DFT results

Formula; Space group; System; Functional; Remark; Result
amorphous In-Zn mixed oxide with a molar In-to-Zn ratio of 1:3; -; "Zn atom (bonded to 4 O; 3.55 Å from the defect) at an O vacancy with one H 3.4 Å away (charge -1; as H on metal; the missing O was bonded to 4 Zn; the metals nearest to the vacant site are In at 1.8 Å, Zn at 1.9 Å, Zn at 1.9 Å, Zn at 2.7 Å and Zn at 3.1 Å)"; r²SCAN; "such values missed their lab check; a learned potential made the glass; it may ionize in a larger cell; metals trap two of the electrons, and in HSE06 such forms are almost never as stable as charge +1"; "C_Q (e²qQ/h) of ⁶⁷Zn 25.4 MHz; electric field gradient asymmetry parameter 0.60"
reaction Sc(Me-amd)Cp2* → Sc(Me-amd)(Cp)* + (Cp)* on Al/Sc-terminated Al3Sc(111) precovered with 2.5 CH3CH(CH2)CH3 per nm²; -; 2.03 nm² cell, Me-amd: N,N'-dimethylacetamidinate; harmonic transition-state theory on RPBE//rev-vdW-DF2; "the barrier may be far too high, as the path may not begin at the reactant's lowest pose; the barrier may be far too high, as the top wasn't joined to the reactant; any barrier to entering the layer is left out; no saddle, as the path falls straight to the products; may be too fast, as any rise to the separated fragments isn't counted"; decadic logarithm of the reactive sticking coefficient at 300 °C in the absence of blocking by the layer -30.1
restructured fluorinated hexagonal-La2O3(0001) slab with F, after exchanging 0.8 O per nm² for 2 F each; -; 1.20 nm² surface cell; rev-vdW-DF2//r²SCAN+rVV10; -; shift of the vacuum level from the unmodified surface, relative to the potential deep in the slab 0.02 eV
gas-phase oxidative addition Rh(EtCp) + Cl2 → Rh(EtCp)Cl2; -; -; ωB97M-V//ωB97X-D3(BJ); this method missed its lab check on transition metals' reaction enthalpies; "ΔH_rxn at 298 K -433.1 kJ/mol; ΔG of reaction at 100 °C and 1 bar -370.1 kJ/mol; ΔG of reaction at 200 °C and 1 bar -352.6 kJ/mol; ΔG of reaction at 300 °C and 1 bar -335.2 kJ/mol; ΔG of reaction at 400 °C and 1 bar -317.7 kJ/mol"
hydroxylated monoclinic HfO2(-111), with 2.3 terminal OH, 2.3 bridging OH and 2.3 H2O per nm²; -; "N atom (in C6H19HfN3; bonded to H, 2 C and Hf; donating an H bond to O) of reacted Hf(NMe2)4 (split into C6H19HfN3 (with H from the slab, on Hf and O) and C2H7N (with H from the slab, with no bond to the surface)), coverage 0.76 per nm²"; PBEsol ΔSCF on r²SCAN+rVV10 geometries; "not checked against measurements; other products may be lower"; N 1s binding energy shift relative to N bonded to 2 C and one Hf in gas-phase TDMAH 1.78 eV
decomposition of SiI3OCH(CH3)2* into SiI2OCH(CH3)2* and I* over Si/Ti-terminated TiSi2(131) in the C54 phase (lattice constants ordered a < b < c); -; -; harmonic transition-state theory on rev-vdW-DF2; "this method missed its lab check on barriers; an adsorbate has partly split; it probably has a faster way to split"; "log10 of the forward rate constant in s⁻¹ at 200 °C 12.0; log10 of the forward rate constant in s⁻¹ at 300 °C 12.0; log10 of the forward rate constant in s⁻¹ at 400 °C 12.0"
zinc-blende AlAs; F-43m; Zn on Al's site, in its lowest form at each charge; r²SCAN; not checked against measurements; "relaxation volume at charge -1, Fermi level at the top of the valence band 0.0 Å³; relaxation volume in charge state -1 with the Fermi level at the conduction band minimum 3.2 Å³; biaxial strain coefficient of the formation energy ((001) plane, tensile strain positive) in charge state -1, Fermi energy at the valence-band maximum 0 meV/%; formation energy strain slope, uniaxial tension ∥ [110], q = -1, EF − E_VBM = 0 0 meV/%"
clean (100)-oriented tungsten surface; -; one impact of a neutral 15 eV He atom, projectile launched perpendicular to the surface, aimed to miss one top-layer tungsten atom by 1.86 Å and another by 1.91 Å, 0 K target, depths taken from the highest host atom, negative above it; r²SCAN molecular dynamics; one trajectory, not a mean; "distance of the incident particle from the nearest target atom 0.5 fs into the simulation 3.51 angstrom; distance of the incident particle from the nearest target atom 2.9 fs into the simulation 2.98 angstrom; distance of the incident particle from the nearest target atom 5.4 fs into the simulation 2.51 angstrom; distance of the incident particle from the nearest target atom 7.8 fs into the simulation 2.13 angstrom; distance of the incident particle from the nearest target atom 10.4 fs into the simulation 1.90 angstrom; distance of the incident particle from the nearest target atom 13.2 fs into the simulation 1.57 angstrom"